Calculated properties

| formula | symmetry | system | functional | remark | result | lab value |
|---|---|---|---|---|---|---|
| Cs₄PF | Pmn2₁ | - | DFT-PBEsol | - | average volume per atom 43.7 Å^3/atom | - |
| InAlPAs | P3m1 | (112̄0) surface, 4.1 Å thin film | HSE06@PBE | - | theoretical minimum vertical band gap 2.713 eV | - |
| SrCu₂O₃ | Cmmm | (100) surface, 3.9 Å thin film | DFT-PBEsol | - | ionisation energy 4.52 eV | - |
| InGaSeTe | - | 2D form | PBE0@PBE | doubtful | CBM depth below vacuum 3.99 eV | - |
| Li₂HfO₃ | C2/m | (100) surface, 9.3 Å thin film | HSE06@PBE | - | theoretical minimum vertical band gap 6.310 eV | - |
| Ga₆TeSe₅ | Cm | 2D form, 2 ML | PBE+D3(BJ) | doubtful | cleavage energy Ecl 0.33 J m⁻² | - |
| ordered Sn₀.₁₂₅Si₀.₈₇₅ | P4̄3m | - | GFN1-xTB (tight binding) | - | Voigt–Reuss–Hill shear modulus 39.57 GPa; Young's modulus (Voigt–Reuss–Hill average) 102.8 GPa; mixing energy relative to Si and Sn in the Fd3̄m structure 32.45 meV/atom | - |
| BaClBr | P4/nmm | (100) surface, 7.4 Å thin film | rev-vdW-DF2 | - | CBM depth below vacuum 2.71 eV | - |
| rock-salt SnSe | Fm3̄m | neutral Sn-on-Se antisite, Se-rich case, periodic cell with 32 atoms | MACE-MPA-0 (machine-learned potential) | - | E_f 2.34 eV | - |
| TiSiO4 | Pmn21 | (010) surface, 9.0 Å film | HSEsol | - | theoretical minimum vertical band gap 4.757 eV | - |
| TaNbN2 | Imm2 | - | DFT (r2SCAN) | - | mean density of states in a window of roughly ±0.4 eV centred on EF 0.066 states/eV per atom | - |
| Al₂CO | P6̄m2 | (112̄0) surface, 3.5 Å thin film | r²SCAN+rVV10 | - | ionisation energy 5.69 eV | - |
| Se | P3₁21 | Si on a lattice site, 1 of 27 replaced | PBEsol+D3(BJ) | - | theoretical gap between the highest occupied and lowest unoccupied levels 0.000 eV | - |
| hexagonal WC | - | (112̄0) surface, 8.8 Å thin film | DFT-PBE | - | surface energy per unit area 3.79 J m⁻² | WC (P-6m2): mean surface energy = 2.8 J/m² |
| Ga₂InP₃ | P3m1 | Ge substituting for Ga (site 1 of 2), 1 of 8 replaced | MS2 | doubtful: it includes the strain energy of another functional's geometry | substitutional energy 1.55 eV | - |
| CaF2-type NiSi₂ | - | In substituting for Si, 1 of 16 replaced | revTPSS | - | mean density of states in a window of roughly ±0.4 eV centred on EF 0.277 states/eV per atom | - |
| Y2AlSnGe2 | C2/m | (100) surface, 5.2 Å film | DFT-PBE | - | mean density of states in a window of roughly ±0.2 eV centred on EF 0.390 states/eV per atom | - |
| L12 Fe₃Ni | - | - | DFT-PBE | - | mean density of states in a window of roughly ±0.4 eV centred on EF 1.199 states/eV per atom; spin polarization near the Fermi level -44.41 %; maximum spin magnetic moment on a single atom 2.553 μ_B; Drude plasma energy ħω_p averaged over directions 5.953 eV; mean ρ0 × λ over crystal directions 6.287 10⁻¹⁶ Ω m² | - |
| MoPI | P63mc | sheet, 3 layers | PBE+D3(BJ) | - | cleavage energy Ecl 1.31 J m⁻² | - |
| HfTiN2 | P4/mmm | Sn substituting for Ti, 1 in 8 | DFT (LDA) | - | mean density of states in a window of roughly ±0.4 eV centred on EF 0.365 states/eV per atom | - |
| zircon (ZrSiO₄) | - | (110) surface, 4.6 Å thin film | DFT (LDA) | - | CBM depth below vacuum 4.06 eV | - |
| ordered Ge₀.₅Si₀.₅O₂ | P2₁ | (100) surface, 4.4 Å thin film | RPBE | doubtful: it includes the strain energy of another functional's geometry | surface energy per unit area 0.42 J m⁻² | - |
| alpha-Si₃N₄ | - | O substituting for N (site 3 of 4), 1 of 16 replaced | SevenNet-0+D3(BJ) (machine-learned potential) | - | substitutional energy -1.06 eV | - |
| LiNi₂Tl | P6₃/mmc | Ag substituting for Li, 1 of 6 replaced | DFT-PBEsol | - | a 4.205 angstrom; lattice parameter c 7.503 angstrom; doped-site bond distance d_avg, averaged over the 6 nearest neighbours 2.556 angstrom; relative change in volume per atom 1.447 % | - |